Compound & Space group & System & expt. & Theory & Theoretical band-gap energy [eV] \\
\hline
MoVFeO7 & P-1 & - & - & r2SCAN+U & 2.83 \\
Si16Sb6As32Te9 & P-3 & - & - & hybrid DFT (HSE06) & 0.54 \\
Mo3Zn2O8 & R3m & - & Mo3Zn2O8 (P63mc): band gap = 1.9 eV & DFT (r2SCAN) & 1.60 \\
H2Si2CO3 & C2 & - & - & hybrid DFT (HSE06) & 7.31 \\
ZnLi2SiO4 & Pc & - & - & DD-r2SCANH with spin-orbit coupling & 8.01 \\
TaZrN3 & Pnma & - & - & DFT (r2SCAN) & 1.46 \\
BeHF & Cmc21 & - & - & hybrid DFT (HSE06) & 6.80 \\
AlNa2BO4 & Pc & - & - & hybrid DFT (HSE06) & 6.24 \\
KCu3O4 & P4/mmm & - & - & hybrid DFT (HSE06) & 2.24 \\
Bi2BaNa4 & R-3m & - & - & HSE06 with spin-orbit coupling & 0.08 \\
Cu2BaSiP3 & Ama2 & - & - & DFT (r2SCAN) & 0.00 \\
AgK2Sb & Cmcm & start: r²SCAN & - & GW (G0W0@r2SCAN) & 2.03 \\
In2CdMg & C2/m & - & - & DFT (r2SCAN) & 0.00 \\
NbRhO4 & I41md & start: r²SCAN & - & GW (G0W0@r2SCAN) & 1.97 \\
Tl3Mg3Gd2 & Fmmm & - & - & DFT (r2SCAN) & 0.00 \\
LiNbB2O6 & R-3 & - & - & hybrid DFT (HSE06) & 5.06 \\